First-principles data

Compound  Symmetry  System  Theory  Lattice thermal conductivity in its best direction at 300 K by the Boltzmann equation in r2SCAN [W/(m K)]  Mean lattice thermal conductivity with one isotope of each element at 300 K by the Boltzmann equation in r2SCAN [W/(m K)]  Share of the heat-carrying phonons' scattering that is by four-phonon collisions at 300 K by the Boltzmann equation in r2SCAN [%]  Free path beyond which half of the heat is carried at 300 K by the Boltzmann equation in r2SCAN [nm]
monoclinic Zn2Te3O8  C2/c, No. 15  temperature: 300  r2SCAN meta-GGA  2.41  1.89  15  15.0